First-principles data

We ran DFT-r2SCAN on AgCu2InF8 (I-4) and found that its nearest neighbours (Cu–F) is 1.90 Å, its nearest neighbours (In–F) is 2.14 Å and its nearest neighbours (Ag–F) is 2.39 Å.